DFT results

r2SCAN+rVV10 predicts that a CaF2(111)/Ge(111) junction has a minimum interfacial distance of 3.33 Å.
r2SCAN+rVV10 predicts that I4/mmm Mn2Au(001) on R-3m NaTlO2(10-14) has a minimum interfacial distance of 1.84 Å and a potential step due to the interface dipole of 0.358 eV.
r2SCAN+rVV10 gives a Hf3Al3C5(0001)/ε-GaSe(0001) junction, coincidence cell 2 a minimum interfacial distance of 2.46 Å and a potential step due to the interface dipole of -1.24 eV.
r2SCAN+rVV10 gives a PdCoO2(01-12)/LaYO3(001) junction a minimum interfacial distance of 1.93 Å.
r2SCAN+rVV10 gives a Ni2Si(001)/AlSb(110) junction a minimum interfacial distance of 2.39 Å and a potential step due to the interface dipole of 0.138 eV.
r2SCAN+rVV10 predicts that a Zr2InN(10-10)/Ba2OTe(001) junction has a minimum interfacial distance of 3.08 Å and a potential step due to the interface dipole of 1.78 eV.
r2SCAN+rVV10 gives a TiSi(001)/SrZnO2(100) junction a minimum interfacial distance of 1.80 Å and a potential step due to the interface dipole of 2.13 eV.
r2SCAN+rVV10 predicts that a NdMg2(110)/CdSnAs2(110) junction has a minimum interfacial distance of 2.68 Å and a potential step due to the interface dipole of -1.35 eV.
r2SCAN+rVV10 predicts that a Cu(100)/Gd2Ti2O7(100) junction has a minimum interfacial distance of 1.94 Å and a potential step due to the interface dipole of 0.695 eV.
r2SCAN+rVV10 predicts that a Ge(100)/MgB4(101) junction has a minimum interfacial distance of 2.04 Å.
r2SCAN+rVV10 predicts that an AuSn4(001)/As2Se3(010) junction has a minimum interfacial distance of 2.82 Å and a potential step due to the interface dipole of -0.251 eV.
r2SCAN+rVV10 predicts that a NbSi2(0001)/In4Se3(010) junction has a minimum interfacial distance of 2.69 Å and a potential step due to the interface dipole of -0.114 eV.
r2SCAN+rVV10 predicts that I4/mcm Zr2Ni(110) on R-3c Fe2O3(10-11) has a minimum interfacial distance of 2.02 Å and a potential step due to the interface dipole of -1.61 eV.
r2SCAN+rVV10 gives an Ag3Sn(001)/Bi2O3(010) junction a minimum interfacial distance of 2.09 Å and a potential step due to the interface dipole of 0.912 eV.
r2SCAN+rVV10 predicts that a BeO2H2(001)/BP(100) junction has a minimum interfacial distance of 1.34 Å and a potential step due to the interface dipole of -0.494 eV.
r2SCAN+rVV10 predicts that Cmcm Pd3Te2(110) on P-3m1 BaMg2Sb2(0001) has a minimum interfacial distance of 2.51 Å and a potential step due to the interface dipole of 1.33 eV.